DFT results

We ran r²SCAN on substitutional Be on the C site in zinc-blende silicon carbide (charge q = 0, 2S = 2) and found that its on-site force constant of Be along the softest direction is 11.4 eV/Å², its intermediate principal on-site spring constant k_mid of beryllium is 12.2 eV/Å² and its Be self-force constant along the stiffest principal axis is 19.8 eV/Å².